Calculated properties

[r2SCAN-D4/SMD//B3LYP-D4] Si–N hydrolysis at Si(NH2)2-NH in cyclic Si(NH2)2NH(SiH2NH) (silicon nitride cluster model, aq, H3PO4-assisted), with 3 extra explicit water molecules and 1 M etchant, via an associative route (remark: this method missed its lab check; ωB97M-V's Si-N barriers are far below those from measured etch rates): Gibbs energy of activation at 25 °C taken as the largest increase from the reactants or any preceding minimum = 11.6 kJ/mol, per-bond log10 TST rate (rate in s⁻¹) for 1 M etchant at T = 25 °C = 10.8